Calculated properties

[DFT (PBEsol)] 16-formula-unit anatase TiO2 cell containing 1 Sr_Ti and 2 F_O, lowest arrangement found, stress-free, space group P-4m2, the ideal anatase cell's axes a ≤ b (remark: the same calculation in r2SCAN+rVV10 missed its lab check): soft-mode frequency (E ∥ a) = 237 cm-1, frequency of the soft mode polarized along b = 237 cm-1, ω_soft (E ∥ c) = 298 cm-1, a-axis soft-mode contribution normalized to the a-axis ionic dielectric constant = 0.38, soft-mode fraction of the ionic dielectric constant along b = 0.38, fraction of the c-axis ionic permittivity due to the soft mode = 0.46
[r2SCAN-D4//ωB97X-D3(BJ)] gas-phase dissociative ionization e⁻ + SnMe2I2 → SnMe2I + I⁺ + 2 e⁻ (remark: not checked against measurements): thermochemical threshold at 0 K = 13.12 eV